Calculated properties

Crystal  Symmetry  Functional  ΔE_mix vs. Cm SnSi4Ge4C and Cm PbSi4Ge4C [meV/atom]
SnPbSi8Ge8C2  P1  PBEsol  0.727